Computed values

formula & symmetry & method & result \\
\hline
triclinic CH$_6$Cl$_3$PZn & P1, triclinic & r2SCAN+rVV10 & mean atoms-in-molecules (AIM) charge on Zn 1.16 e; mean atoms-in-molecules (AIM) charge on C -0.78 e; mean atoms-in-molecules (AIM) charge on P 2.70 e; mean atoms-in-molecules (AIM) charge on H -0.18 e; mean atoms-in-molecules (AIM) charge on Cl -0.66 e \\
trigonal Rb$_3$Li$_2$TiF$_9$ & P-3m1, trigonal & r²SCAN & mean atoms-in-molecules (AIM) charge on Rb 0.91 e; mean atoms-in-molecules (AIM) charge on Li 0.92 e; mean atoms-in-molecules (AIM) charge on Ti 2.52 e; mean atoms-in-molecules (AIM) charge on F -0.79 e \\